Within PBEsol, RuCo3Si8 (space group Cmmm) is found to have a length of lattice vector a of 7.604 Å, a lattice parameter b of 10.99 Å, a lattice constant c of 3.779 Å, a volumetric mass density of 5.287 g/cm3 and a ⟨dNN⟩ of 2.311 Å. Within PBEsol, Cu5AgPt2 (space group Cmmm) (-1.5% biaxial strain in the (010) plane) is found to have a length of lattice vector a of 7.122 Å, a lattice parameter b of 7.753 Å, a lattice constant c of 3.732 Å, a volumetric mass density of 13.15 g/cm3, a ⟨dNN⟩ of 2.570 Å and a shortest bond length from Ag to its first coordination sphere of 2.594 Å.